Simulation summary

| Crystal | System | Method | Remark | Result |
|---|---|---|---|---|
| amorphous Ga-Zn mixed oxide with a molar Ga-to-Zn ratio of 1:2 | Zn atom (bonded to 4 O at 1.91 to 2.11 Å) (the lower in coupling of 2 such), quenched structure 5, no defects | LAK on r2SCAN geometries | such values missed their lab check; a learned potential made the glass | ⁶⁷Zn quadrupolar coupling constant C_Q -18.7 MHz |
| amorphous Ga-Zn oxide (Ga:Zn = 1:5) | Zn atom (bonded to 4 O; 3.79 Å from the defect) at interstitial H (charge -1; as a hydroxyl; nearest metals Ga at 2.4 Å, Zn at 2.4 Å, Zn at 2.8 Å, Zn at 3.0 Å and Zn at 3.1 Å) | HSE06 on r2SCAN geometries | such values missed their lab check; a learned potential made the glass; metals trap two of the electrons, and in HSE06 such forms are almost never as stable as charge +1; includes a lasting rearrangement of the glass | ⁶⁷Zn quadrupolar coupling constant C_Q 18.8 MHz |
| amorphous Ga-Zn mixed oxide with a molar Ga-to-Zn ratio of 1:1 | Zn atom (bonded to 4 O; 3.45 Å from the defect) at an O vacancy (charge +2; the missing O was bonded to 2 Ga and 1 Zn; nearest metals Ga at 2.7 Å, Ga at 3.2 Å, Ga at 3.3 Å, Zn at 3.4 Å and Ga at 3.5 Å) | DFT-r2SCAN | such values missed their lab check; a learned potential made the glass; includes a lasting rearrangement of the glass | ⁶⁷Zn quadrupolar coupling constant C_Q 13.5 MHz; asymmetry parameter η of the electric field gradient tensor 0.80 |
| amorphous In-Zn mixed oxide with a molar In-to-Zn ratio of 1:3 | Zn atom (bonded to 4 O; 3.94 Å from the defect) at an O vacancy (charge +2; the missing O was bonded to 1 In and 3 Zn; nearest metals Zn at 2.4 Å, In at 2.4 Å, Zn at 2.5 Å, Zn at 2.7 Å and Zn at 2.9 Å) | DFT-r2SCAN | such values missed their lab check; a learned potential made the glass; the sign means little, as η is near 1 | ⁶⁷Zn quadrupolar coupling constant C_Q -22.2 MHz; asymmetry parameter η of the electric field gradient tensor 0.90 |
| amorphous In-Zn mixed oxide with a molar In-to-Zn ratio of 1:5 | Zn atom (bonded to 4 O at 1.94 to 2.02 Å) (the lower in coupling of 2 such), quenched structure 4, no defects | r2SCAN with semicore states | such values missed their lab check; a learned potential made the glass | ⁶⁷Zn quadrupolar coupling constant C_Q -13.6 MHz |
| a-In–Ga–Zn–O with cation ratio In:Ga:Zn = 1:3:6 | Zn atom (with a share of the trapped electrons; neighbours O at 1.95, 2.06 and 2.10 Å; nearest metal Zn at 2.42 Å; 2.85 Å from the defect) at interstitial H (charge -1; as a hydroxyl; nearest metals Zn at 2.6 Å, Zn at 2.7 Å, Zn at 2.9 Å, Ga at 3.0 Å and In at 3.2 Å) | DFT-r2SCAN | such values missed their lab check; a learned potential made the glass; it may ionize in a larger cell; metals trap two of the electrons, and in HSE06 such forms are almost never as stable as charge +1 | ⁶⁷Zn quadrupolar coupling constant C_Q -19.9 MHz; asymmetry parameter η of the electric field gradient tensor 0.70 |